Computed values

At the r²SCAN level, Zn2CdSe2Te [Cmc21] shows a static dielectric constant of 10.1.
According to PBEsol, Cd2Mg4S5Se [R3m] has a static dielectric constant of 7.7.